Simulation summary

When the band of the antisymmetric Si-O stretch of O bonded to two Si (one mode per cell) at the reacting site after the step O-H* + SiMe3(NMe2) → O-SiMe3* + HNMe2 on α-quartz SiO₂(101̄0) (7.6 vicinal silanols nm⁻²) (slab model with a cell area of 1.3 nm²) is calculated with r²SCAN+rVV10 (remark: the product may have lower forms), the mean length of the stretching bonds is 1.643 Å and the Cartesian force constant between the bond's two atoms (along the bond) is 22.6 eV/Å².

When the band of the O-H stretch of OH bonded to Ga (the higher in wavenumber of 2 such; one mode per cell) at the reacting site after the step O-GaMe2* + H2O → O-GaMe(OH)* + CH4 (earlier: GaMe3 binds at O-H and loses Me as CH4) on a-InGaZnO₄ with 6.9 surface OH sites per nm² (slab model with a cell area of 1.2 nm²) is calculated with PBEsol (remark: one small patch, and a learned potential made the glass; the product may have lower forms), the mean length of the stretching bonds is 0.973 Å.

When the band of the Mo-O stretch of O bonded to Mo (one mode per cell) at the reacting site before the step O-MoF5* + H2O → O-MoF4(OH)* + HF (earlier: MoF6 binds at O-H and loses F as HF) on hydroxylated monoclinic HfO2(-111), with 2.3 terminal OH and 2.3 bridging OH per nm² (1.3 nm² cell) is calculated with r²SCAN+rVV10 (remark: other bonds also changed, which the equation doesn't show), the mean length of the stretching bonds is 1.663 Å and the Cartesian force constant between the bond's two atoms (along the bond) is 51.9 eV/Å².

We ran r²SCAN+rVV10 on the band of the C-C stretch of CH bonded to two C and Co (mixed with the bend of CH bonded to two C and Co; the higher in wavenumber of 2 such; 2 modes per cell) at the reacting site after the step CoCp(CO)2 → Co(C5H5)(CO)* + CO* on bare (0001)-oriented Ru (slab model with a cell area of 1.0 nm²) (remark: the product may have lower forms) and found that its mean length of the stretching bonds is 1.426 Å, its Cartesian force constant between the bond's two atoms (along the bond) is 27.7 eV/Å² and its share of the named motion in the band is 79 %.

We ran rev-vdW-DF2 on the band of the N-Si stretch of Si bonded to three C and N (mixed with the Ti-N stretch of N bonded to Si and five Ti; motion of the slab's own bonds; one mode per cell) at the reacting site after the step SiMe3Cl → SiMe3* + Cl* on bare TiN(100) surface (slab model with a cell area of 1.2 nm²) (remark: the product may have lower forms) and found that its mean length of the stretching bonds is 1.780 Å.

When the band of the symmetric Si-Cl stretch of Cl bonded to Si (mixed with the Si-Si stretch of SiH bonded to two Cl and Si; one mode per cell) at the reacting site after the step SiH2Cl2(g) → SiHCl2* + H* (at an adatom and the nearest rest atom (bare Si and bare Si)) on bare Si(111)-2×2 with adatoms (slab model with a cell area of 1.5 nm²) is calculated with r²SCAN+rVV10 (remark: the product may have lower forms), the mean length of the stretching bonds is 2.055 Å, the Cartesian force constant between the bond's two atoms (along the bond) is 14.6 eV/Å² and the share of the named motion in the band is 60 %.

When the band of the N-H stretch of hydrogen-bonded NH2 bonded to Hf and Si (one mode per cell) at the reacting site before the step N-H* + N-HfCl3* → (N)2HfCl2* + HCl (earlier: HfCl4 binds at N-H and loses Cl as HCl) on NH₂/NH-terminated β-Si₃N₄(0001) (6.0 NH₂ nm⁻², 6.0 NH nm⁻²) (slab model with a cell area of 1.5 nm²) is calculated with PBEsol, the mean length of the stretching bonds is 1.041 Å.

When the band of the Al-Cl stretch of Cl bonded to Al (one mode per cell) at the reacting site after the step AlCl3 → AlCl2* + Cl* on bare (111)-oriented Ir (slab model with a cell area of 1.0 nm²) is calculated with PBEsol (remark: the product may have lower forms), the mean length of the stretching bonds is 2.097 Å.